First-principles data

At the r2SCAN level, C3 Ca2 Fe2 [No. 12] shows an ε″ (interband, 3 eV) of 11 and an ε″ (interband, 5 eV) of 6.5.